First-principles data

transition-state theory on ωB97M-V//PBE0-D3(BJ) run on the gas-phase reaction BiH2Et → BiH + C2H6 (remark: not checked against measurements; a structure keeps a stray imaginary mode; the products need a change of spin) finished: log10 of the high-pressure-limit rate constant in s⁻¹ at 200 °C = -3.0, log10 of the high-pressure-limit rate constant in s⁻¹ at 300 °C = -0.1, log10 of the high-pressure-limit rate constant in s⁻¹ at 400 °C = 1.9
transition-state theory on ωB97M-V//PBE0-D3(BJ) run on gas-phase reaction SiH3(tBu) → SiH2 + isobutane (remark: not checked against measurements) finished: log10 of the high-pressure-limit rate constant in s⁻¹ at 200 °C = -18.4, log10 of the high-pressure-limit rate constant in s⁻¹ at 300 °C = -12.7, log10 of the high-pressure-limit rate constant in s⁻¹ at 400 °C = -8.8
transition-state theory on ωB97M(2)//PBE0-D3(BJ) run on the gas-phase reaction Hf(NMe2)3(OtBu) → Hf(NMe2)3(OH) + Me2C=CH2 (remark: not checked against measurements) finished: log10 of the high-pressure-limit rate constant in s⁻¹ at 200 °C = -15.3, log10 of the high-pressure-limit rate constant in s⁻¹ at 300 °C = -10.3, log10 of the high-pressure-limit rate constant in s⁻¹ at 400 °C = -6.7
transition-state theory on PBE0-D3(BJ) run on gas-phase reaction BiH2(NMe2) → BiH3 + MeN=CH2 (remark: not checked against measurements) finished: log10 of the high-pressure-limit rate constant in s⁻¹ at 200 °C = -15.3, log10 of the high-pressure-limit rate constant in s⁻¹ at 300 °C = -10.3, log10 of the high-pressure-limit rate constant in s⁻¹ at 400 °C = -6.7
transition-state theory on PBE0-D3(BJ) run on gas-phase reaction Si(NMe2)3(OtBu) → Si(NMe2)3(OH) + Me2C=CH2 (remark: not checked against measurements) finished: log10 of the high-pressure-limit rate constant in s⁻¹ at 200 °C = -11.6, log10 of the high-pressure-limit rate constant in s⁻¹ at 300 °C = -7.1, log10 of the high-pressure-limit rate constant in s⁻¹ at 400 °C = -3.9
transition-state theory on ωB97M-V run on gas-phase reaction Ti(nPr)4 → TiH(nPr)3 + propene (remark: not checked against measurements; the saddle lies below the separated products) finished: log10 of the high-pressure-limit rate constant in s⁻¹ at 200 °C = -0.5, log10 of the high-pressure-limit rate constant in s⁻¹ at 300 °C = 1.8, log10 of the high-pressure-limit rate constant in s⁻¹ at 400 °C = 3.4
transition-state theory on r2SCAN-D4//PBE0-D3(BJ) run on gas-phase reaction Zr(tBu)(NMe2)3 → ZrH(NMe2)3 + Me2C=CH2 (remark: not checked against measurements) finished: log10 of the high-pressure-limit rate constant in s⁻¹ at 200 °C = -0.3, log10 of the high-pressure-limit rate constant in s⁻¹ at 300 °C = 2.1, log10 of the high-pressure-limit rate constant in s⁻¹ at 400 °C = 3.8
transition-state theory on PBE0-D3(BJ) run on gas-phase reaction GeH3(NEt2) → GeH4 + EtN=CHMe (remark: not checked against measurements) finished: log10 of the high-pressure-limit rate constant in s⁻¹ at 200 °C = -19.9, log10 of the high-pressure-limit rate constant in s⁻¹ at 300 °C = -14.0, log10 of the high-pressure-limit rate constant in s⁻¹ at 400 °C = -9.9
transition-state theory on CCSD(T)//PBE0-D3(BJ) run on the gas-phase reaction InCl2(NHiPr) → InHCl2 + HN=CMe2 (remark: not checked against measurements) finished: log10 of the high-pressure-limit rate constant in s⁻¹ at 200 °C = -2.6, log10 of the high-pressure-limit rate constant in s⁻¹ at 300 °C = 0.1, log10 of the high-pressure-limit rate constant in s⁻¹ at 400 °C = 2.1
transition-state theory on CCSD(T)//PBE0-D3(BJ) run on gas-phase reaction GeH3(NiPr2) → GeH2 + HNiPr2 (remark: not checked against measurements) finished: log10 of the high-pressure-limit rate constant in s⁻¹ at 200 °C = -10.2, log10 of the high-pressure-limit rate constant in s⁻¹ at 300 °C = -6.1, log10 of the high-pressure-limit rate constant in s⁻¹ at 400 °C = -3.2
transition-state theory on PBE0-D3(BJ) run on the gas-phase reaction AsH2(NMe2) → AsH3 + MeN=CH2 (remark: not checked against measurements) finished: log10 of the high-pressure-limit rate constant in s⁻¹ at 200 °C = -23.0, log10 of the high-pressure-limit rate constant in s⁻¹ at 300 °C = -16.6, log10 of the high-pressure-limit rate constant in s⁻¹ at 400 °C = -12.2
transition-state theory on PBE0-D3(BJ) run on gas-phase reaction Hf(NMe2)3(StBu) → Hf(NMe2)3(SH) + Me2C=CH2 (remark: not checked against measurements) finished: log10 of the high-pressure-limit rate constant in s⁻¹ at 200 °C = -8.7, log10 of the high-pressure-limit rate constant in s⁻¹ at 300 °C = -4.6, log10 of the high-pressure-limit rate constant in s⁻¹ at 400 °C = -1.8
transition-state theory on ωB97M-V//PBE0-D3(BJ) run on gas-phase reaction AlEt2Cl → AlHEtCl + C2H4 (remark: not checked against measurements) finished: log10 of the high-pressure-limit rate constant in s⁻¹ at 200 °C = -3.0, log10 of the high-pressure-limit rate constant in s⁻¹ at 300 °C = -0.2, log10 of the high-pressure-limit rate constant in s⁻¹ at 400 °C = 1.8
transition-state theory on r2SCAN-D4//PBE0-D3(BJ) run on gas-phase reaction BCl2(NMe2) → BHCl2 + MeN=CH2 (remark: not checked against measurements) finished: log10 of the high-pressure-limit rate constant in s⁻¹ at 200 °C = -15.9, log10 of the high-pressure-limit rate constant in s⁻¹ at 300 °C = -10.7, log10 of the high-pressure-limit rate constant in s⁻¹ at 400 °C = -7.1
transition-state theory on CCSD(T)//PBE0-D3(BJ) run on the gas-phase reaction AlCl2(OtBu) → AlCl2(OH) + Me2C=CH2 (remark: not checked against measurements) finished: log10 of the high-pressure-limit rate constant in s⁻¹ at 200 °C = -13.2, log10 of the high-pressure-limit rate constant in s⁻¹ at 300 °C = -8.4, log10 of the high-pressure-limit rate constant in s⁻¹ at 400 °C = -5.1
transition-state theory on CCSD(T)//PBE0-D3(BJ) run on gas-phase reaction BiH2(NH2) → BiH + NH3 (remark: not checked against measurements; the products need a change of spin) finished: log10 of the high-pressure-limit rate constant in s⁻¹ at 200 °C = -3.5, log10 of the high-pressure-limit rate constant in s⁻¹ at 300 °C = -0.6, log10 of the high-pressure-limit rate constant in s⁻¹ at 400 °C = 1.5